DFT results

monoclinic nickel(II) tungstate, Gd_W center, 1 of 4 replaced by HSE06 (remark: not the ground state) => calculated widest DOS gap near the Fermi level EF 0.911 eV, calculated highest occupied to lowest unoccupied eigenvalue gap 0.911 eV, max. atomic spin moment ms 6.823 μ_B [expt.: undoped NiWO4 (wolframite, P2/c): band gap = 2.97 eV]
Cd3ZnS4 (Amm2), neutral S vacancy (next to 2 Cd and 2 Zn), 32-atom cell by HSE06 => calculated widest DOS gap near the Fermi level EF 1.824 eV, calculated highest occupied to lowest unoccupied eigenvalue gap 1.824 eV
Y2MnSe4 (I4_1/amd, no. 141) by r2SCAN+rVV10 => calculated widest DOS gap near the Fermi level EF 1.033 eV, calculated highest occupied to lowest unoccupied eigenvalue gap 1.033 eV
Cd7ZnS5Se3 (P3m1), neutral S-on-Se antisite (site 3 of 3), 48-atom cell by AM05 => calculated widest DOS gap near the Fermi level EF 0.793 eV, calculated highest occupied to lowest unoccupied eigenvalue gap 0.793 eV
tetragonal zircon BiVO4 (I41/amd) by HSE12 => calculated widest DOS gap near the Fermi level EF 4.265 eV, calculated highest occupied to lowest unoccupied eigenvalue gap 4.265 eV
α-molybdic oxide (Pnma, no. 62), Ge_Mo center, 12.5% Ge doping by HSE06 => calculated widest DOS gap near the Fermi level EF 1.869 eV, calculated highest occupied to lowest unoccupied eigenvalue gap 1.869 eV, net spin magnetic moment per cell 2 μ_B, max. atomic spin moment ms 0.864 μ_B [expt.: undoped MoO3 (α, orthorhombic, Pnma): optical gap = 3.1 eV (powder, 298 K, approximate, UV-Vis diffuse reflectance)]
β-NaFeO2-type zinc germanium dinitride, Sn_Ge center, 1 of 8 replaced by B3PW91 => calculated widest DOS gap near the Fermi level EF 3.264 eV, calculated highest occupied to lowest unoccupied eigenvalue gap 3.264 eV [expt.: undoped ZnGeN2 (Pna21): band gap = 3.4 eV (photoluminescence)]
AgAsO3 (R-3, no. 148), neutral Ag_As center, cell size N_atoms = 30 by LDA => calculated widest DOS gap near the Fermi level EF 0.563 eV, calculated highest occupied to lowest unoccupied eigenvalue gap 0.563 eV
ordered Cd0.2Hg0.8S0.5Se0.5 (Cm, no. 8), Al_Hg center (site 8 of 8), 1 of 16 replaced by HSE06 => calculated widest DOS gap near the Fermi level EF 0.350 eV, calculated highest occupied to lowest unoccupied eigenvalue gap 0.000 eV
Cs2Sb2Al2O7 (P-3m1, no. 164), Rb_Cs center, 1 of 6 replaced by PBEsol => calculated widest DOS gap near the Fermi level EF 3.578 eV, calculated highest occupied to lowest unoccupied eigenvalue gap 3.578 eV
H2FePO5 (C2/c, no. 15), Ni_Fe center, 1 of 4 replaced by PBEsol+U (remark: not the ground state; doubtful) => calculated widest DOS gap near the Fermi level EF 1.182 eV
ordered W0.5Mo0.5STe (Pm, no. 6), neutral W_Mo center (site 1 of 2), cell size N_atoms = 24 by DD-PBE0 => calculated widest DOS gap near the Fermi level EF 0.970 eV, calculated highest occupied to lowest unoccupied eigenvalue gap 0.970 eV
Ga3Al3P4As2 (Cm, no. 8) by r2SCAN-L => calculated widest DOS gap near the Fermi level EF 1.647 eV, calculated highest occupied to lowest unoccupied eigenvalue gap 1.647 eV
SnGe5Se3Te3 (Cm, no. 8), In_Ge center (site 2 of 5), 10% In doping by r²SCAN => calculated widest DOS gap near the Fermi level EF 0.255 eV, calculated highest occupied to lowest unoccupied eigenvalue gap 0.000 eV
AlPSSe3 (P1, no. 1), I_S center, 1 of 8 replaced by r2SCAN0 => calculated widest DOS gap near the Fermi level EF 2.069 eV, calculated highest occupied to lowest unoccupied eigenvalue gap 2.069 eV, net spin magnetic moment per cell 1 μ_B, max. atomic spin moment ms 0.271 μ_B
Mg2TeO5 (C2/c, no. 15) by HSE06 => calculated widest DOS gap near the Fermi level EF 4.344 eV, calculated highest occupied to lowest unoccupied eigenvalue gap 4.344 eV